{"compound": "monoclinic IGZO", "space_group": "#10", "system": "oxygen divacancy (V_O–V_O), cation-ordered cell, pair of O sites: 3 In + 1 Zn neighbours, average bond length 2.12 Å, and 3 In + 1 Zn neighbours, average bond length 2.12 Å, M = 1 μB at charge +1, M = 0 μB at charge 0, metastable structure in charge state 0", "method": "DD-r²SCAN", "remark": "one charge is never the lowest (negative U); such values missed their lab check", "vertical photoionisation energy for electron release from charge state 0 [eV]": 1.57, "vertical transition energy for radiative hole capture, initial charge state 0 [eV]": 2.51}
{"compound": "gallium phosphide", "system": "P-site vacancy (V_P), charge +2, spin 1/2, about C3v symmetry, nucleus: Ga with 4 P at 2.35 to 2.40 Å, 6.84 Å from the atom with the most spin, mean of 3 alike", "method": "r²SCAN on HSE06 geometries", "remark": "this charge is never the stable one; rough, as it's sensitive to the k-mesh; the isotropic part lacks core polarization; in a test radical the isotropic part was over 25% off the all-electron value", "Fermi contact term for ⁶⁹Ga [MHz]": 6.85, "axial hyperfine coupling constant b of ⁶⁹Ga (with A∥ = a + 2b) [MHz]": 1.38}